Simulation summary

ordered Sr0.5Ca0.5O (P-3m1)
functional: DFT (r2SCAN)
total energy minus that of the P-3m1 configuration in which 25% of pairs are unlike: 0.546 meV/atom

Zr2PdAuGa2 (P-3m1), ordered, space group P-3m1, 38% unlike pairs
functional: PET-OMAD-S (machine-learned potential)
total energy minus that of the P-3m1 configuration in which 25% of pairs are unlike: 1.258 meV/atom

RbAg2TlSe2 (P-3m1), ordered, space group P-3m1, 62% unlike pairs
functional: mBEEF
remark: doubtful: it includes the strain energy of another functional's geometry
total energy minus that of the P-3m1 configuration in which 25% of pairs are unlike: 6.094 meV/atom

RbTlAg2Te2 (Pmma), ordered, space group P2/m, 50% unlike pairs
functional: DFT (r2SCAN)
remark: doubtful: a label or description may not fit the structure that was computed
total energy minus that of the P-3m1 configuration in which 25% of pairs are unlike: 12.57 meV/atom